First-principles data

Task: estimate the rev-vdW-DF2 result for LaAl3Ge2 (space group P63/mmc, #194) (remark: doubtful).
Answer: density of states within about 0.4 eV of the Fermi level 0.425 states/eV per atom

Task: estimate the DFT-r2SCAN result for Al substituting for Mg in CaMg2Rh (space group Pnma) (1 in 16).
Answer: density of states within about 0.4 eV of the Fermi level 0.472 states/eV per atom

Task: estimate the rVV10 result for a neutral Te vacancy (site 3 of 4) in Zr3TiTe8 (space group C2/m) (24-atom cell).
Answer: density of states within about 0.4 eV of the Fermi level 0.626 states/eV per atom

Task: estimate the HSEsol result for SrCaNb2O6 (space group I-42m, #121).
Answer: density of states within about 0.4 eV of the Fermi level 0.228 states/eV per atom

Q: What does DFT-r2SCAN give for LaPd8Cu4 (space group C2/m, #12)?
A: The density of states within about 0.4 eV of the Fermi level is 0.669 states/eV per atom.

Q: What does DFT-PBEsol give for Sr2Ni2S5O (space group Amm2, #38)?
A: The density of states within about 0.4 eV of the Fermi level is 0.503 states/eV per atom and the highest zone-centre vibration of the computed cell is 517.1 cm⁻¹.

Task: estimate the DFT-HSE06 result for Zr6RhAs2 (space group P31m).
Answer: density of states within about 0.4 eV of the Fermi level 0.596 states/eV per atom

Q: What does r²SCAN+SOC give for Ta7Ru6B8 (space group P6/m, #175)?
A: The density of states within about 0.4 eV of the Fermi level is 0.366 states/eV per atom.

Q: What does DFT-PBEsol give for a neutral W vacancy in WSi5C6 (space group Pmm2) (48-atom cell)?
A: The density of states within about 0.4 eV of the Fermi level is 0.186 states/eV per atom.

Task: estimate the DFT-PBEsol result for Ga replacing Hg in EuHgSnS4 (space group Ama2, #40) (1 out of 4).
Answer: density of states within about 0.4 eV of the Fermi level 1.299 states/eV per atom, spin polarisation near the Fermi level 94.48 %, net spin moment of the cell 27 μB and largest spin moment on one atom 6.710 μB

Task: estimate the v2-sregTM result for a neutral H interstitial in LaRuGe (space group P4/nmm) (24-atom cell).
Answer: density of states within about 0.4 eV of the Fermi level 0.657 states/eV per atom

Q: What does rev-vdW-DF2 give for Ta2RuCo5 (space group Cmmm, #65)?
A: The density of states within about 0.4 eV of the Fermi level is 1.110 states/eV per atom.

Q: What does TM give for Y replacing La (15-fold site) in La3AlO (space group Cmcm, #63) (1 out of 18)?
A: The density of states within about 0.4 eV of the Fermi level is 0.835 states/eV per atom.

Task: estimate the HSE06+D3(BJ) result for I substituting for Te in Hf2Se3Te (space group C2/m) (1 in 4).
Answer: density of states within about 0.4 eV of the Fermi level 0.200 states/eV per atom

Q: What does DFT-r2SCAN give for the neutral In vacancy (next to 4 In, 7 Mg and 1 Zn) in ordered Mg0.8Zn0.2In (space group P-1, #2) (30-atom supercell)?
A: The density of states within about 0.4 eV of the Fermi level is 0.365 states/eV per atom.

Task: estimate the DFT-HSE06 result for a neutral In vacancy (next to 3 N) in In4N2PAs (space group P3m1) (32-atom cell).
Answer: density of states within about 0.4 eV of the Fermi level 0.265 states/eV per atom